Calculated properties

PBE0 predicts that the P_Si-Hᵢ associate in hafnon (hafnium orthosilicate) has an association energy (positive = bound) for P_Si⁺ + Hᵢ⁺ → (P_Si-Hᵢ)²⁺ of -0.37 eV, an association energy (positive = bound) for P_Si⁺ + Hᵢ⁻ → (P_Si-Hᵢ)⁰ of 0.65 eV and an association energy (positive = bound) for P_Si⁻ + Hᵢ⁻ → (P_Si-Hᵢ)²⁻ of 0.11 eV.

PBE0 gives the Ca_Y-Ge_Y associate in cubic yttrium(III) oxide (space group Ia3̄) an association energy (positive = bound) for Ca_Y⁰ + Ge_Y⁺ → (Ca_Y-Ge_Y)⁺ of 0.79 eV, an association energy (positive = bound) for Ca_Y⁻ + Ge_Y⁺ → (Ca_Y-Ge_Y)⁰ of 0.42 eV and an association energy (positive = bound) for Ca_Y⁻ + Ge_Y⁻ → (Ca_Y-Ge_Y)²⁻ of -0.18 eV.

hybrid DFT (HSE06) predicts that the Mg_C-V_C associate in cubic diamond (carbon) (remark: Mg_C–v_C(-3) may not be converged) has an association energy (positive = bound) for Mg_C²⁻ + V_C⁻ → (Mg_C-V_C)³⁻ of 6.50 eV.

DFT (r2SCAN) gives the C_Al-Y_Al associate in alpha-aluminium oxide an association energy (positive = bound) for C_Al²⁺ + Y_Al⁰ → (C_Al-Y_Al)²⁺ of 0.73 eV, an association energy (positive = bound) for C_Al⁺ + Y_Al⁰ → (C_Al-Y_Al)⁺ of 0.51 eV, an association energy (positive = bound) for C_Al⁰ + Y_Al⁰ → (C_Al-Y_Al)⁰ of 0.53 eV and an association energy (positive = bound) for C_Al⁻ + Y_Al⁰ → (C_Al-Y_Al)⁻ of 0.71 eV.

PBE0 gives the Ge_Al-Y_Al associate in aluminum nitride (remark: the host may rearrange around Ge_Al–Y_Al(-1)) an association energy (positive = bound) for Ge_Al⁻ + Y_Al⁰ → (Ge_Al-Y_Al)⁻ of 0.37 eV.

hybrid DFT (HSE06) gives the Fe_Ga-V_N associate in gallium(III) nitride an association energy (positive = bound) for Fe_Ga⁰ + V_N³⁺ → (Fe_Ga-V_N)³⁺ of 0.11 eV, an association energy (positive = bound) for Fe_Ga⁰ + V_N²⁺ → (Fe_Ga-V_N)²⁺ of 0.43 eV, an association energy (positive = bound) for Fe_Ga⁰ + V_N⁺ → (Fe_Ga-V_N)⁺ of 0.10 eV, an association energy (positive = bound) for Fe_Ga⁻ + V_N⁺ → (Fe_Ga-V_N)⁰ of 1.31 eV and an association energy (positive = bound) for Fe_Ga⁻ + V_N⁰ → (Fe_Ga-V_N)⁻ of 1.77 eV.

DFT (r2SCAN) gives the Ga_Si-Ga_Si associate in alpha-quartz silicon dioxide an association energy (positive = bound) for Ga_Si⁰ + Ga_Si⁰ → (Ga_Si-Ga_Si)⁰ of 0.29 eV, an association energy (positive = bound) for Ga_Si⁻ + Ga_Si⁰ → (Ga_Si-Ga_Si)⁻ of 0.52 eV and an association energy (positive = bound) for Ga_Si⁻ + Ga_Si⁻ → (Ga_Si-Ga_Si)²⁻ of -1.18 eV.

hybrid DFT (HSE06) predicts that the Ti_Zr-V_O associate in baddeleyite (zirconium oxide) (remark: the host may rearrange around Ti_Zr(+2)) has an association energy (positive = bound) for Fermi level at the host's own trapped hole's level of 0.30 eV.

DFT (r2SCAN) gives Be on Si's site next to Ge on Si's site in 4H-SiC (space group P63mc) an association energy (positive = bound) for Be_Si⁰ + Ge_Si⁰ → (Be_Si-Ge_Si)⁰ of 0.02 eV, an association energy (positive = bound) for Be_Si⁻ + Ge_Si⁰ → (Be_Si-Ge_Si)⁻ of 0.00 eV and an association energy (positive = bound) for Be_Si²⁻ + Ge_Si⁰ → (Be_Si-Ge_Si)²⁻ of -0.02 eV.

hybrid DFT (HSE06) gives Sn on Zn's site next to interstitial H in wurtzite ZnO (space group P63mc) (remark: Sn_Zn–H_i(+3) is lower with its parts further apart) an association energy (positive = bound) for p-type limit, EF = Ev of -1.01 eV and an association energy (positive = bound) for EF = Ev + Eg/2 of -1.01 eV.

DFT (r2SCAN) predicts that the V_O-Hᵢ associate in hexagonal germanium oxide (remark: the host may rearrange around H_i(-1)) has an association energy (positive = bound) for V_O⁰ + Hᵢ⁻ → (V_O-Hᵢ)⁻ of 0.50 eV.

hybrid DFT (HSE06) predicts that the N_As-Liᵢ associate in gallium(III) arsenide has an association energy (positive = bound) for N_As⁰ + Liᵢ⁺ → (N_As-Liᵢ)⁺ of -0.22 eV.

DFT (r2SCAN) gives Ba on Hf's site next to Ca on Hf's site in monoclinic HfO2 (space group P21/c) (remark: the host may rearrange around Ba_Hf–Ca_Hf(+1); a lower state of Ba_Hf–Ca_Hf(+1) may be missing; the host may rearrange around Ba_Hf(+1); a lower state of Ba_Hf(+1) may be missing; the host may rearrange around Ca_Hf(0)) an association energy (positive = bound) for Ba_Hf⁺ + Ca_Hf⁰ → (Ba_Hf-Ca_Hf)⁺ of 1.78 eV.

hybrid DFT (HSE06) gives the Cl_Te-P_Te associate in zinc telluride an association energy (positive = bound) for Cl_Te⁺ + P_Te⁻ → (Cl_Te-P_Te)⁰ of 0.43 eV.

DFT (r2SCAN) gives the Al_Ti-Y_Ti associate in anatase titania (remark: the host may rearrange around Al_Ti–Y_Ti(+1); a lower state of Al_Ti–Y_Ti(+1) may be missing; the host may rearrange around Y_Ti(+1)) an association energy (positive = bound) for Al_Ti⁰ + Y_Ti⁺ → (Al_Ti-Y_Ti)⁺ of 0.56 eV.

DFT (r2SCAN) predicts that the N_O-Hᵢ associate in magnesia has an association energy (positive = bound) for N_O⁰ + Hᵢ⁺ → (N_O-Hᵢ)⁺ of 1.04 eV, an association energy (positive = bound) for N_O⁻ + Hᵢ⁺ → (N_O-Hᵢ)⁰ of 2.63 eV and an association energy (positive = bound) for N_O⁻ + Hᵢ⁻ → (N_O-Hᵢ)²⁻ of -0.34 eV.

DFT (r2SCAN) gives a vacancy of N next to interstitial H in Si2N2O (space group Cmc21) (remark: v_N–H_i(0) can rearrange into a lower defect; v_N–H_i can rearrange into a lower defect; v_N can rearrange into a lower defect) an association energy (positive = bound) for V_N⁻ + Hᵢ⁺ → (V_N-Hᵢ)⁰ of 2.95 eV.

hybrid DFT (HSE06) predicts that the Cl_O-Sn_Ga associate in β-gallia (space group C2/m) has an association energy (positive = bound) for Fermi level at the host's own trapped hole's level of -0.87 eV, an association energy (positive = bound) for EF = Ev + Eg/2 of -0.87 eV, an association energy (positive = bound) for n-type limit, EF = Ec of -0.87 eV and an association energy (positive = bound) for neutral pair from neutral constituents of -0.87 eV.

hybrid DFT (HSE06) gives the Mo_In-Zn_In associate in bixbyite indium sesquioxide an association energy (positive = bound) for EF = Ev + Eg/2 of 1.39 eV, an association energy (positive = bound) for n-type limit, EF = Ec of 0.74 eV and an association energy (positive = bound) for neutral pair from neutral constituents of 2.53 eV.

PBE0 predicts that the V_Al-Hᵢ associate in rhombohedral perovskite lanthanum aluminum oxide has an association energy (positive = bound) for V_Al³⁻ + Hᵢ⁺ → (V_Al-Hᵢ)²⁻ of 2.23 eV.

hybrid DFT (HSE06) predicts that Bi on Ge's site next to P on Ge's site in diamond-cubic Ge (space group Fd-3m) has an association energy (positive = bound) for Bi_Ge⁺ + P_Ge⁺ → (Bi_Ge-P_Ge)²⁺ of -0.35 eV and an association energy (positive = bound) for Bi_Ge⁺ + P_Ge⁺ + 2 e⁻ → (Bi_Ge-P_Ge)⁰ of 0.60 eV.

hybrid DFT (HSE06) predicts that the As_Si-As_Si associate in zinc-blende Si₀.₅Ge₀.₅ (chemically ordered alloy) (remark: As_Si–As_Si can rearrange into a lower defect) has an association energy (positive = bound) for n-type limit, EF = Ec of -0.09 eV and an association energy (positive = bound) for neutral pair from neutral constituents of -0.09 eV.

hybrid DFT (HSE06) predicts that the V_Zn-Hᵢ associate in monoclinic IGZO (space group P2/m) (chemically ordered alloy) has an association energy (positive = bound) for V_Zn²⁻ + Hᵢ⁺ → (V_Zn-Hᵢ)⁻ of 2.33 eV.

DFT (r2SCAN) gives the Al_Hf-Sc_Hf associate in monoclinic ordered Hf₀.₅Zr₀.₅O₂ (space group Pc) (chemically ordered alloy) an association energy (positive = bound) for Al_Hf⁻ + Sc_Hf⁻ → (Al_Hf-Sc_Hf)²⁻ of -0.09 eV.

DFT (r2SCAN) gives the Al_Si-V_Si associate in silicon an association energy (positive = bound) for Al_Si⁻ + V_Si²⁺ → (Al_Si-V_Si)⁺ of 1.63 eV, an association energy (positive = bound) for Al_Si⁻ + V_Si⁺ → (Al_Si-V_Si)⁰ of 1.49 eV, an association energy (positive = bound) for Al_Si⁻ + V_Si⁰ → (Al_Si-V_Si)⁻ of 1.26 eV and an association energy (positive = bound) for Al_Si⁻ + V_Si⁻ → (Al_Si-V_Si)²⁻ of 1.03 eV.

hybrid DFT (HSE06) gives the Cd_Ga-Te_P associate in gallium(III) phosphide an association energy (positive = bound) for p-type limit, EF = Ev of 0.49 eV, an association energy (positive = bound) for EF = Ev + Eg/2 of 0.49 eV, an association energy (positive = bound) for n-type limit, EF = Ec of 0.49 eV and an association energy (positive = bound) for neutral pair from neutral constituents of 2.73 eV.

hybrid DFT (HSE06) gives the C_S-C_S associate in 2H-tungsten disulphide (space group P6₃/mmc) an association energy (positive = bound) for p-type limit, EF = Ev of 0.70 eV, an association energy (positive = bound) for EF = Ev + Eg/2 of 0.65 eV, an association energy (positive = bound) for n-type limit, EF = Ec of 0.33 eV and an association energy (positive = bound) for neutral pair from neutral constituents of 0.70 eV.